Crystal & Case & Theory & Remark & Length of the breaking Ru-O bond in the transition state [angstrom] & net Bader charge of the adsorbate at the transition state [e] & Zero-point vibrational energy correction to the forward reaction barrier [eV] \\
\hline
reaction Ru(hfac)2(CO)* → Ru(hfac)(CO)* + hfac* on Ru(0001) & hfac: hexafluoroacetylacetonate & rev-vdW-DF2 & the saddle has no imaginary mode on a rigid slab & 2.59 & -2.21 & -0.06 \\
reaction RuO4* → RuO3* + O* on Al-terminated RuAl(100) precovered with 6.5 CH3 per nm² & periodic surface cell of 1.07 square nanometres & rev-vdW-DF2 & the barrier may be too high, as the path starts above the reactants' lowest state; the saddle has no imaginary mode on a rigid slab; the layer rearranges into a higher form than its reference, and a lower one may exist & 2.89 & -5.29 & -0.03 \\